DFT results

Within r2SCAN molecular dynamics, one impact of a neutral 25 eV H atom on pristine Ru(0001) (incidence: normal, impact parameters: 0.77 Å (first-layer Ru) and 1.30 Å (Ru, 2.0 Å deep), slab temperature: 0 K, depth origin: topmost host atom, positive downward) (remark: one trajectory, not a mean; leaves out the loss to the electrons, which may be larger) is found to have an E_kin of the projectile at 13.5 fs of 25.08 eV.

One impact of a neutral 25 eV Ne atom on a-SiO2 with 1.4 free OH/nm² (incident along the normal, aimed at a point 0.1 Å from the highest Si atom, on a line that passes 1.28 Å from O at the top and 1.96 Å from H 0.1 Å above the top, slab at 0 K, depths below the host's highest atom, negative above it) was studied in r2SCAN molecular dynamics (remark: the total energy wasn't well conserved; one trajectory, not a mean; a learned potential made the glass), where its E_kin of the projectile at 0.8 fs equals 25.00 eV, its E_kin of the projectile at 5.1 fs equals 24.72 eV, its E_kin of the projectile at 9.3 fs equals 22.63 eV, its E_kin of the projectile at 14 fs equals 16.01 eV, its E_kin of the projectile at 18.7 fs equals 5.71 eV and its E_kin of the projectile at 21.2 fs equals 3.71 eV.